Computed values

Compound & System & Functional & E$_{vac}$ − E$_{CBM}$ [eV] \\
\hline
wakefieldite (YVO$_{4}$) & (1 0 0)-oriented surface, 7.1 Å thin film & GGA-PBEsol & 4.25 \\